[DFT-r2SCAN] Bi2SnO6 (P312): ρ = 8.13 g/cc, formation energy with respect to competing phases = 53 meV atom⁻¹, E_coh = 4.08 eV atom⁻¹
[DFT-r2SCAN] TiMnRuGe (I-4m2): ρ = 8.18 g/cc, formation energy with respect to competing phases = 150 meV atom⁻¹, E_coh = 4.97 eV atom⁻¹, N(EF) = 0.29 per eV per atom
[DFT-r2SCAN] SiVZr2 (C2/m, no. 12): ρ = 5.98 g/cc, formation energy with respect to competing phases = 42 meV atom⁻¹, E_coh = 5.76 eV atom⁻¹, N(EF) = 0.59 per eV per atom
[r2SCAN+rVV10] AuRuF7 (Pnma): ρ = 5.34 g/cc, formation energy with respect to competing phases = 16 meV atom⁻¹, E_coh = 3.49 eV atom⁻¹
[r2SCAN+rVV10] MoNPSe3 (C2/m, no. 12): ρ = 5.30 g/cc, formation energy with respect to competing phases = 66 meV atom⁻¹, E_coh = 4.19 eV atom⁻¹
[DFT-r2SCAN] Zn3WO6 (P63/mcm): ρ = 7.31 g/cc, formation energy with respect to competing phases = 328 meV atom⁻¹, E_coh = 4.55 eV atom⁻¹
[r2SCAN+rVV10] MnSc2HfSe6 (I41/amd): ρ = 5.29 g/cc, formation energy with respect to competing phases = 34 meV atom⁻¹, E_coh = 5.08 eV atom⁻¹
[DFT-r2SCAN] Ba3RhSe5 (P63/mcm): ρ = 5.92 g/cc, formation energy with respect to competing phases = 301 meV atom⁻¹, E_coh = 4.15 eV atom⁻¹, N(EF) = 0.64 per eV per atom